Calculated properties

## Ta₃BaSe₆ [P6₃/mcm]
r2SCAN+rVV10 results
modulus of rigidity: 33.5 GPa
E: 84.5 GPa
Poisson coefficient: 0.26
mass density: 7.41 g/cm3
modulus of hydrostatic compression: 57.9 GPa
A_U: 0.95

## IrSrSi₂ [Cmcm]
r2SCAN results
modulus of rigidity: 43.2 GPa
E: 114 GPa
Poisson coefficient: 0.32
mass density: 7.10 g/cm3
modulus of hydrostatic compression: 104 GPa
A_U: 0.31

## Pd₈Zr [I4/mmm]
r2SCAN results
modulus of rigidity: 58.1 GPa
E: 158 GPa
Poisson coefficient: 0.36
mass density: 11.3 g/cm3
modulus of hydrostatic compression: 182 GPa
A_U: 1.5

## In₂AuBaGe [I4mm]
r2SCAN results
modulus of rigidity: 26.3 GPa
E: 68.2 GPa
Poisson coefficient: 0.30
mass density: 8.14 g/cm3
modulus of hydrostatic compression: 56.1 GPa
A_U: 0.31

## Pt₄SrAs₆ [C2/c]
r2SCAN results
modulus of rigidity: 60.8 GPa
E: 157 GPa
Poisson coefficient: 0.29
mass density: 10 g/cm3
modulus of hydrostatic compression: 127 GPa
A_U: 0.61

## Ho₂SrS₄ [Pnma]
r2SCAN results
modulus of rigidity: 35.8 GPa
E: 91.0 GPa
Poisson coefficient: 0.27
mass density: 5.34 g/cm3
modulus of hydrostatic compression: 65.1 GPa
A_U: 0.20
observed: density = 5.37 g/cm³ (CaFe2O4 type, X-ray density)

## InZn₂Sc₂ [Cmmm]
r2SCAN results
modulus of rigidity: 47.5 GPa
E: 119 GPa
Poisson coefficient: 0.25
mass density: 5.80 g/cm3
modulus of hydrostatic compression: 79.0 GPa
A_U: 0.37

## Sc4In3 [R-3]
r2SCAN results
modulus of rigidity: 31.3 GPa
E: 81.8 GPa
Poisson coefficient: 0.31
mass density: 5.48 g/cm3
modulus of hydrostatic compression: 70.8 GPa
A_U: 3.0

## La2AgAu2 [P4/mbm]
r2SCAN results
modulus of rigidity: 17.7 GPa
E: 49.0 GPa
Poisson coefficient: 0.38
mass density: 9.92 g/cm3
modulus of hydrostatic compression: 70.1 GPa
A_U: 0.85

## half-Heusler RuNbSb [F4̄3m]
r2SCAN results
modulus of rigidity: 73.2 GPa
E: 194 GPa
Poisson coefficient: 0.32
mass density: 8.96 g/cm3
modulus of hydrostatic compression: 182 GPa
A_U: 0.00

## Mn₃O₄F₂ [P1̄]
r2SCAN+U results
modulus of rigidity: 74.9 GPa
E: 197 GPa
Poisson coefficient: 0.31
mass density: 4.76 g/cm3
modulus of hydrostatic compression: 172 GPa
A_U: 1.3

## TaTiP [Pnma]
r2SCAN results
modulus of rigidity: 107 GPa
E: 272 GPa
Poisson coefficient: 0.27
mass density: 9.35 g/cm3
modulus of hydrostatic compression: 194 GPa
A_U: 0.26

## Ni₂₀V₃B₆ [Fm3̄m]
r2SCAN results
modulus of rigidity: 107 GPa
E: 282 GPa
Poisson coefficient: 0.32
mass density: 8.31 g/cm3
modulus of hydrostatic compression: 257 GPa
A_U: 0.00

## Cu₅Bi₂B₄O₁₄ [P1̄]
r2SCAN results
modulus of rigidity: 32.8 GPa
E: 84.1 GPa
Poisson coefficient: 0.28
mass density: 5.58 g/cm3
modulus of hydrostatic compression: 54.3 GPa
A_U: 3.4

## CaSiB [P-6m2]
r2SCAN results
modulus of rigidity: 86.9 GPa
E: 202 GPa
Poisson coefficient: 0.16
mass density: 2.75 g/cm3
modulus of hydrostatic compression: 95.1 GPa
A_U: 0.31

## Ca3Cu4Zn4 [I-43m]
r2SCAN results
modulus of rigidity: 27.6 GPa
E: 72.8 GPa
Poisson coefficient: 0.32
mass density: 5.07 g/cm3
modulus of hydrostatic compression: 66.9 GPa
A_U: 0.07